First-principles data

LiHg2TlSeS3 in Cm
functional: DFT-HSE06
remark: doubtful: it includes the strain energy of another functional's geometry
energy of mixing from LiHg2TlS4 and LiHg2TlSe4 in the I-42m structure: 2.588 meV/atom